DFT results

Calculations on ZrSiSe (P4/nmm) (on the lattice of ZrSiTe) with LDA (remark: doubtful) yield an elastic constant C11 of 178.3 GPa, an elastic constant C12 of 24.67 GPa, an elastic constant C13 of 27.94 GPa, an elastic constant C33 of -27.83 GPa and an elastic constant C44 of 51.98 GPa. With PET-MAD-S 1.6 (machine-learned potential), we obtain for calcium indium arsenide (CaInAs) (P6₃/mmc) an elastic constant C11 of 46.19 GPa, an elastic constant C12 of 69.43 GPa, an elastic constant C13 of 20.66 GPa, an elastic constant C33 of 49.02 GPa and an elastic constant C44 of 13.52 GPa. With PET-OMat-S (machine-learned potential), we obtain for the Hf-W-Al compound HfWAl (P6̄m2) (remark: doubtful: the cell is unstable against strain in DFT) an elastic constant C11 of 250.6 GPa, an elastic constant C12 of 141.2 GPa, an elastic constant C13 of 69.93 GPa, an elastic constant C33 of 328.1 GPa and an elastic constant C44 of -18.64 GPa. With PET-OMat-S (machine-learned potential), we obtain for SrFeSiO₂ (P4/mmm) an elastic constant C11 of 111.1 GPa, an elastic constant C12 of 98.11 GPa, an elastic constant C13 of 24.97 GPa, an elastic constant C33 of 177.1 GPa and an elastic constant C44 of -27.83 GPa. Calculations on the Mn-Ag-Ga-Sn compound Mn₂Ag₄GaSn (R3̄m) with PET-OMat-S (machine-learned potential) yield an elastic constant C11 of 130.7 GPa, an elastic constant C12 of 73.75 GPa, an elastic constant C13 of 56.88 GPa, an elastic constant C33 of 148.3 GPa and an elastic constant C44 of 12.16 GPa. With MACE-MPA-0 (machine-learned potential), we obtain for AuSiAs (F-43m) an elastic constant C11 of 97.00 GPa, an elastic constant C12 of 84.76 GPa and an elastic constant C44 of -12.18 GPa. Calculations on lanthanum scandium oxide (LaScO₃) (P3̄m1) with MACE-MPA-0 (machine-learned potential) (remark: doubtful: the cell is unstable against strain in DFT) yield an elastic constant C11 of 103.0 GPa, an elastic constant C12 of 207.5 GPa, an elastic constant C13 of 88.68 GPa, an elastic constant C33 of 171.5 GPa and an elastic constant C44 of 45.40 GPa. With PBEsol+D3, we obtain for ordered Cd₀.₅Hg₀.₅S₀.₅Te₀.₅ (R3m) (remark: doubtful) an elastic constant C11 of 82.28 GPa, an elastic constant C12 of 55.45 GPa, an elastic constant C13 of 48.44 GPa, an elastic constant C33 of 95.20 GPa and an elastic constant C44 of -0.43 GPa. Calculations on Cd₂AsCl (P3m1) with PW91 (remark: doubtful) yield an elastic constant C11 of 46.39 GPa, an elastic constant C12 of 46.31 GPa, an elastic constant C13 of 13.98 GPa, an elastic constant C33 of 28.86 GPa and an elastic constant C44 of 5.46 GPa. Calculations on NaBrF (I4/mmm) with PBEsol (remark: doubtful: the cell is unstable against strain in DFT) yield an elastic constant C11 of 62.99 GPa, an elastic constant C12 of 2.03 GPa, an elastic constant C13 of 13.05 GPa, an elastic constant C33 of 86.74 GPa and an elastic constant C44 of -9.85 GPa. Calculations on Ga4Ge (R-3m) with MACE-MPA-0 (machine-learned potential) yield an elastic constant C11 of 62.04 GPa, an elastic constant C12 of 42.53 GPa, an elastic constant C13 of 25.86 GPa, an elastic constant C33 of 48.40 GPa and an elastic constant C44 of 9.19 GPa. Calculations on BaCaYPO₆ (F4̄3m) with PBE (remark: doubtful: the cell is unstable against strain in DFT) yield an elastic constant C11 of 278.4 GPa, an elastic constant C12 of 94.10 GPa and an elastic constant C44 of -246.4 GPa. Calculations on the W-Nb compound W₃Nb₄ (R3̄m) with PET-OMat-S (machine-learned potential) yield an elastic constant C11 of 262.1 GPa, an elastic constant C12 of 184.9 GPa, an elastic constant C13 of 151.2 GPa, an elastic constant C33 of 313.8 GPa and an elastic constant C44 of -0.72 GPa. Calculations on CaCu2S2 (I4/mmm) with PET-OMat-S (machine-learned potential) yield an elastic constant C11 of 143.9 GPa, an elastic constant C12 of 37.03 GPa, an elastic constant C13 of 49.68 GPa, an elastic constant C33 of 135.7 GPa and an elastic constant C44 of -1.90 GPa. With PET-MAD-S 1.6 (machine-learned potential), we obtain for K5AgS3 (P-62m) (remark: doubtful: the cell is unstable against strain in DFT) an elastic constant C11 of 36.48 GPa, an elastic constant C12 of 28.84 GPa, an elastic constant C13 of 0.20 GPa, an elastic constant C33 of 21.70 GPa and an elastic constant C44 of -84.26 GPa. With revPBE, we obtain for PbZnS2 (P3m1) (remark: doubtful: the cell is unstable against strain in DFT) an elastic constant C11 of 60.35 GPa, an elastic constant C12 of 24.39 GPa, an elastic constant C13 of 20.87 GPa, an elastic constant C33 of 42.39 GPa and an elastic constant C44 of -10.01 GPa. With SevenNet-0 (machine-learned potential), we obtain for platinum antimonide (Pt₂Sb₃) (P6₃/mmc) an elastic constant C11 of 62.29 GPa, an elastic constant C12 of 136.6 GPa, an elastic constant C13 of 75.98 GPa, an elastic constant C33 of 120.6 GPa and an elastic constant C44 of -0.20 GPa. With PET-OMat-S (machine-learned potential), we obtain for WAl (P4/mmm) (remark: doubtful: the cell is unstable against strain in DFT) an elastic constant C11 of 393.2 GPa, an elastic constant C12 of 78.13 GPa, an elastic constant C13 of 120.7 GPa, an elastic constant C33 of 276.0 GPa and an elastic constant C44 of 69.61 GPa. With r²SCAN, we obtain for the Nb-Pb compound Nb₃Pb (Pm3̄m) (remark: doubtful: the cell is unstable against strain in DFT) an elastic constant C11 of 131.2 GPa, an elastic constant C12 of 175.1 GPa and an elastic constant C44 of 90.47 GPa. Calculations on the Cu-Ni-Sn compound Cu₂NiSn (F4̄3m) with MACE-MPA-0 (machine-learned potential) yield an elastic constant C11 of 117.6 GPa, an elastic constant C12 of 127.0 GPa and an elastic constant C44 of 69.04 GPa. With MACE-MPA-0 (machine-learned potential), we obtain for iridium platinum nickel silicide (IrPt₂Ni₂Si₄) (P3m1) an elastic constant C11 of 171.0 GPa, an elastic constant C12 of 145.6 GPa, an elastic constant C13 of 102.1 GPa, an elastic constant C33 of 204.0 GPa and an elastic constant C44 of -50.02 GPa. Calculations on barium magnesium bromide (Ba₂MgBr₆) (P3̄m1) with PET-MAD-S 1.6 (machine-learned potential) yield an elastic constant C11 of 27.44 GPa, an elastic constant C12 of 30.08 GPa, an elastic constant C13 of 22.50 GPa, an elastic constant C33 of 35.38 GPa and an elastic constant C44 of 14.63 GPa. With PBE+D3, we obtain for lead mercury sulfide (PbHgS₂) (R3m) (remark: doubtful: the cell is unstable against strain in DFT) an elastic constant C11 of 23.04 GPa, an elastic constant C12 of 14.06 GPa, an elastic constant C13 of -2.89 GPa, an elastic constant C33 of 71.87 GPa and an elastic constant C44 of -26.13 GPa. Calculations on the Mo-Ni compound MoNi (R3̄m) with EAM (force field) yield an elastic constant C11 of 133.1 GPa, an elastic constant C12 of 59.48 GPa, an elastic constant C13 of 49.23 GPa, an elastic constant C33 of 178.7 GPa and an elastic constant C44 of 29.37 GPa.